Simulation summary

Task: estimate the hybrid DFT (HSE06) result for a Cl substitutional on O in corundum-type Ga$_2$O$_3$ (chemical potentials referenced to the elemental phases) (remark: not checked against measurements).
Answer: formation energy for E$_F$ in the middle of the band gap 3.08 eV, ground-state defect charge for E$_F$ − E$_V$ = E$_g$/2 1 e and E$_f$(q = +1, E$_F$ = E$_{VBM}$) 0.76 eV

Q: What does r²SCAN+rVV10 give for the etch step (*Ge)2SiCl2 + Cl(g) → (*Ge)SiCl3 + *Ge• (Cl• breaking the Si-Ge back bond, from the Si side; once the site has reacted with 1 Cl2; Ge in place of two of the site's Si neighbours) on (2×1)-reconstructed Si(100) carrying one Cl on every dimer atom (1.18 nm² slab cell) (remark: not checked against measurements; includes the strain of a crowded layer; without the halogen atom's spin-orbit coupling)?
A: The energy of adsorption before the reaction step (negative if bound) is -0.38 eV.